First-principles data

Compound; Space group; Functional; tin 5p occupation number per atom; Occupied Sn 5p band center relative to the Fermi level [eV]
HfMn4Sn; F-43m; r2SCAN; 3.2; -3.90